Computed values

formula	symmetry	system	theory	remark	result
InAgCsFrCl<sub>6</sub>	F-43m, No. 216	-	HLE16	doubtful	hole mass (harmonic mean over directions) 0.924 m_e
Pd4Zn2InSn	P4/mmm	-	PET-OMAD-S (machine-learned potential)	-	energy of formation -0.5 eV per atom
Pd<sub>2</sub>LaBaP<sub>2</sub>	P-3m1, No. 164	at 1.5 GPa	DFT (PBEsol)	without LO-TO splitting	top optical phonon 300 cm⁻¹
NiRbAsF<sub>6</sub>	P3, No. 143	-	DFT (r2SCAN)	-	volume 17 Å³ per atom
GaSr<sub>2</sub>BaO	P4/mmm, No. 123	-	hybrid DFT (HSE06)	-	lowest optical phonon at the zone centre (negative if imaginary) 60.20 cm⁻¹
GaAlNSb	R3m	-	hybrid DFT (HSE06)	-	density of states within about 0.2 eV of the Fermi level 0.186 states/eV per atom
Sc2InAlN4	P4mm	-	PET-OMAD-S+D3(BJ) (machine-learned potential)	without LO-TO splitting	top optical phonon 757 cm⁻¹
VRb<sub>2</sub>F<sub>4</sub>	I4/mmm, No. 139	+0.5% biaxial strain in the (001) plane	WC	-	net moment 0.0 μB per atom
K<sub>3</sub>RbI<sub>4</sub>Br<sub>2</sub>Cl<sub>2</sub>	P1, No. 1	-	DFT (PBEsol)	-	mean electron mass 0.70 electron masses
CuSn2GaO4	C2/m	+3% uniaxial strain along [001]	HSE12s	-	calculated smallest direct gap 2.566 eV; energy relative to the unstrained cell 6.334 meV/atom; uniaxial stress, positive in tension 4.715 GPa
BaCF	C2/m, No. 12	-	rev-vdW-DF2	doubtful: it includes the strain energy of another functional's geometry	energy of formation -2.0 eV per atom
Ca2PtAu3	R-3m	-	r2SCAN-L	-	energy of formation -0.7 eV per atom
Ga3Al4Sb7	R3m	-	DFT (r2SCAN)	-	lowest optical phonon at the zone centre (negative if imaginary) 28.39 cm⁻¹; mean lattice thermal conductivity at 300 K 34.25 W/(m K); lattice thermal conductivity across the c axis at 300 K 38.20 W/(m K); lattice thermal conductivity along the c axis at 300 K 26.33 W/(m K); mean lattice thermal conductivity at 300 K with a single isotope of each element 35.02 W/(m K)
PdCo<sub>2</sub>Sc<sub>3</sub>	P4/mmm, No. 123	-	PBEsol+DMFT	-	largest lasting moment of a d shell in the paramagnet 0.327 μB; largest instantaneous moment of a d shell 1.439 μB; mass enhancement of the quasiparticles 1.514
Y<sub>2</sub>SrO<sub>4</sub>	Pnma, No. 62	-	DFT (r2SCAN)	-	mean electronic relative permittivity 3.855; long-wavelength refractive index (mean over directions) 1.963
LaFrO<sub>2</sub>	P6<sub>3</sub>/mmc, No. 194	on the lattice of FrYO2	DFT (r2SCAN)	-	calculated band gap 3.3 eV
BaAl2Te4	Cccm	-	DFT (r2SCAN)	-	mean electron mass 0.34 electron masses
vacancy-ordered double perovskite Cs2HfBr6	Fm-3m	-	optB88-vdW	-	volume 35 Å³ per atom
ZnGaInO<sub>4</sub>	R3m, No. 160	at 5 GPa	DFT (LDA)	-	volume 11 Å³ per atom
RuTiZrN<sub>3</sub>	P312, No. 149	-	PET-OMat-S (machine-learned potential)	-	lowest optical phonon at the zone centre (negative if imaginary) 84.61 cm⁻¹
Al<sub>3</sub>Fe<sub>4</sub>	I4/mmm, No. 139	+3% uniaxial strain along [001]	hybrid DFT (HSE06)	-	calculated band gap 0.0 eV
HfTiVN3	P3m1	-1.6% biaxial strain in the (0001) plane	DFT (PBEsol)	without LO-TO splitting	top optical phonon 604 cm⁻¹
AlCdIr<sub>2</sub>	P4/mmm, No. 123	-	rev-vdW-DF2	-	elastic Debye temperature 306.4 K
AuCsS	Cmcm, No. 63	-	MACE-MPA-0 (machine-learned potential)	doubtful: it relaxed to a cell whose proportions differ from the given one's by over 8%	energy of formation -0.8 eV per atom